Crystal  Space group  System  Theory  Result  experimental value
WPd12In3 intermetallic  P4/mmm  neutral In-on-Pd antisite (In_Pd) (site 1 of 5), 32-atom cell, from the pure elements  PBEsol  defect formation energy 0.97 eV  -
Mg2YAg intermetallic  F-43m  (110)-oriented surface, 9.9 Å film  r²SCAN  surface energy 0.93 J/m²  -
Ge1 Ni1 Si1 Ti1(100) slab  Pmn21  3.8 Å film  r²SCAN  surface energy 1.31 J/m²  -
CuAl8 intermetallic  I4/mmm  (110)-oriented surface, 11.9 Å film  PBEsol  density of states within about 0.2 eV of the Fermi level 0.380 states/eV per atom  -
V9Mo intermetallic  C2/m  -  r²SCAN  mean distance from V to its 8 nearest neighbours 2.595 Å  -
YAu4 intermetallic  C2/m  (110)-oriented surface, 10.6 Å film  r²SCAN  calculated band gap 0.00 eV  -
Al2Te3  I41md  -  r²SCAN  calculated band gap 2.09 eV  Al2Te3 (phase not stated): band gap 2.4 eV
Pr2Pt2In intermetallic  P4/mbm  -  PBEsol+SOC  net moment 0.80 μB per atom  -